DFT results

With PBE+SOC, we obtain for α-WO3 (P4/nmm) (under biaxial strain of -1.5% in the (100) plane) (remark: doubtful: it includes the strain energy of another functional's geometry) a strain energy of 11.93 meV per atom.

With PBEsol, we obtain for ScCoH2 (Pmmm) a lowest ω_opt(Γ) (< 0 if imaginary) of 122.7 cm-1.

Calculations on h-BN (P63/mmc) (+3% uniaxial strain parallel to [11-20]) with rev-vdW-DF2 yield a c lattice constant of 6.561 Å, a ρ_calc of 2.249 g cm⁻³, an average nearest-neighbor distance of 1.450 Å, a minimum distance from N to its nearest neighbors of 1.450 Å, a longest N bond length in the first coordination shell of 1.475 Å and an average transverse strain of -0.206 %. Experimentally, unstrained BN (h-BN, P63/mmc) has a density of 2.27 g/cm³. Experimentally, unstrained BN (hexagonal, P63/mmc) has a = 2.5, c = 6.65 Å.

Calculations on ordered In0.5Ga0.5N (P3m1) (under biaxial strain of +2.4% in the (0001) plane) with PBE (remark: doubtful: the gap is so narrow that the bands may be inverted) yield an electron effective mass m* of 0.05 m0.

With PBEsol, we obtain for HfMoSi (Pnma) a volume of 16.2 Å³/atom.

With PET-MAD-S 1.6 (machine-learned potential), we obtain for TaAsI (P3m1) (remark: doubtful: it includes the strain energy of another functional's geometry) an E_form of -0.21 eV per atom.

With SevenNet-0 (machine-learned potential), we obtain for YScN2 (P4/mmm) (+1% uniaxial strain parallel to [110]) a strain energy of 1.009 meV per atom and a uniaxial stress (tension positive) of 2.403 GPa.

With PBE, we obtain for a 2D sheet of BiInSe3 (uniaxially strained in-plane by +1.2%, normal to a shortest lattice vector) a strain energy of 0.766 meV per atom and a 2D uniaxial stress σ (positive in tension) of 0.690 N/m.